GaN(10-10) (bare), gain peak (mostly the antisymmetric deformation of CH3 bonded to N; the lower in wavenumber of 2 such) in the infrared difference spectrum (after less before, reacting groups only, field normal to the surface, 20 cm-1 line width) of the step Hf(NMe2)4 → Hf(NMe2)3* + NMe2*, simulation cell of 1.0 nm² | r2SCAN+rVV10 (remark: not checked against measurements; the product may have lower forms) | infrared intensity gained (per cell, as that of one line of the same height) 3.6 km/mol
bare W(110), gain peak (mostly the C-H stretch of CH3 bonded to N; the higher in wavenumber of 2 such) in the infrared difference spectrum (after less before, reacting groups only, field normal to the surface, 20 cm-1 line width) of the step SiMe3(NMe2) → SiMe3* + NMe2*, 1.1 nm² cell | r2SCAN+rVV10 (remark: not checked against measurements; the product may have lower forms) | infrared intensity gained (per cell, as that of one line of the same height) 55 km/mol
α-cristobalite SiO2(101) with 4.9 single silanols per nm², gain peak (mostly the O-H stretch of weakly hydrogen-bonded OH bonded to Hf and Si) in the infrared difference spectrum (after less before, reacting groups only, field normal to the surface, 20 cm-1 line width) of the step Ta-O-H* + HfCl4 → Ta-O-HfCl3* + HCl (earlier: TaCl5 binds at O-H and loses Cl as HCl, then H2O replaces the grafted group's Cl with OH, releasing HCl (four times)), 1.6 nm² cell | r2SCAN+rVV10 (remark: not checked against measurements; the product may have lower forms) | infrared intensity gained (per cell, as that of one line of the same height) 62 km/mol
otherwise H-covered Si(110), gain peak (mostly the scissor of BH2 bonded to Si) in the infrared difference spectrum (after less before, reacting groups only, field normal to the surface, 20 cm-1 line width) of the step BH3(g) → BH2* + H* (at two bonded surface atoms (bare Si and bare Si)), 1.3 nm² cell | r2SCAN+rVV10 (remark: not checked against measurements; the product may have lower forms) | infrared intensity gained (per cell, as that of one line of the same height) 10 km/mol
hydroxylated (0001) surface of hexagonal La2O3 with 10.0 OH groups per square nanometer, gain peak (mostly the O-H stretch of weakly hydrogen-bonded OH bonded to three La) in the infrared difference spectrum (after less before, reacting groups only, field normal to the surface, 20 cm-1 line width) of the step O-H* + O-HfCl3* → (O)2HfCl2* + HCl (earlier: HfCl4 binds at O-H and loses Cl as HCl), simulation cell of 1.2 nm² | r2SCAN+rVV10 (remark: not checked against measurements; one of several forms of this termination; the product may have lower forms) | infrared intensity gained (per cell, as that of one line of the same height) 17 km/mol
bare Ru(0001), gain peak (mostly the C-O stretch of O bonded to C and Cu) in the infrared difference spectrum (after less before, reacting groups only, field normal to the surface, 20 cm-1 line width) of the step Cu(acac)2 → Cu(acac)* + acac*, 1.0 nm² cell | r2SCAN+rVV10 (remark: not checked against measurements; the product may have lower forms) | infrared intensity gained (per cell, as that of one line of the same height) 7.7 km/mol
hydroxylated m-HfO2(-111) surface (OH coverage: 2.3 nm⁻² terminal, 2.3 nm⁻² bridging), gain peak (mostly the symmetric C-H stretch of CH3 bonded to In; the lower in wavenumber of 2 such) in the infrared difference spectrum (after less before, reacting groups only, field normal to the surface, 20 cm-1 line width) of the step O-H* + InMe3 → O-InMe2* + CH4, simulation cell of 1.3 nm² | r2SCAN+rVV10 (remark: not checked against measurements; noisy force constants; the product may have lower forms) | infrared intensity gained (per cell, as that of one line of the same height) 2.1 km/mol
hydroxylated monoclinic ZrO2(-111), with 4.5 bridging OH per nm², gain peak (mostly the O-H stretch of hydrogen-bonded OH bonded to two Zr) in the infrared difference spectrum (after less before, reacting groups only, field normal to the surface, 20 cm-1 line width) of the step O-H* + HfCl4 → O-HfCl3* + HCl, 1.3 nm² cell | r2SCAN+rVV10 (remark: not checked against measurements; the product may have lower forms) | infrared intensity gained (per cell, as that of one line of the same height) 46 km/mol
hydroxylated α-Al2O3(1-102) surface with 4.1 terminal and 4.1 bridging OH groups per nm², gain peak (mostly the O-H stretch of OH bonded to Al and Hf) in the infrared difference spectrum (after less before, reacting groups only, field normal to the surface, 20 cm-1 line width) of the step O-H* + HfCl4 → O-HfCl3* + HCl, simulation cell of 1.2 nm² | r2SCAN+rVV10 (remark: not checked against measurements; the product may have lower forms) | infrared intensity gained (per cell, as that of one line of the same height) 7.1 km/mol